Computed values

crystal	theory	remark	result
ScN(100) grown on Cu₂HgSiS₄(110)	r2SCAN+rVV10	-	W_sep 0.59 J/m2; closest atomic contact across the interface 2.12 angstrom; interface dipole Δ -1.11 eV
Ni(001)/Ti-terminated Ti₂AlC(0001) interface	r2SCAN+rVV10	this method failed its lab check	W_sep 5.33 J/m2; Wad (capped at 2γ_metal) 5.33 J/m2; θc 34 °
TaSi₂(101̄0) grown on MgSe₂(100)	r2SCAN+rVV10	this method failed a lab check: work of separation	W_sep 1.78 J/m2
TiN(100) grown on Ba₂TiO₄(001)	r2SCAN+rVV10	this method failed a lab check: work of separation	W_sep 0.69 J/m2
TaSi₂(101̄0) grown on Ba₂ZnAs₂(010)	r2SCAN+rVV10	this method failed a lab check: work of separation	W_sep 1.26 J/m2
LuIr₂(100) grown on Y₃TaO₇(010)	r2SCAN+rVV10	this method failed a lab check: work of separation	W_sep 2.32 J/m2
Ge₂Sb₂Te₅(0001) grown on TbAsO₄(100)	r2SCAN+rVV10	-	W_sep 0.33 J/m2; closest atomic contact across the interface 3.14 angstrom; interface dipole Δ -0.21 eV
P-4m2 AlInP2(100) [zincblende (110)] on R-3m Ba3Nb2O8(01-15)	r2SCAN+rVV10	-	W_sep 1.35 J/m2; closest atomic contact across the interface 1.79 angstrom; interface dipole Δ 1.40 eV
P63/mmc Ta2AlC(0001) on R-3m Ba2NF(0001)	r2SCAN+rVV10	this method failed a lab check: work of separation	W_sep 1.36 J/m2
Fm-3m Ag(111) on R-3c CaCO3(10-11)	r2SCAN+rVV10	this method failed a lab check: work of separation	W_sep 0.43 J/m2
BaGeF₆(011̄2) grown on ScF₃(110)	r2SCAN+rVV10	-	W_sep 0.97 J/m2; closest atomic contact across the interface 2.10 angstrom; interface dipole Δ -2.04 eV
ZnAl₂Te₄(100) grown on CrN(100)	r2SCAN+rVV10	-	W_sep 0.33 J/m2; closest atomic contact across the interface 2.88 angstrom; interface dipole Δ 0.74 eV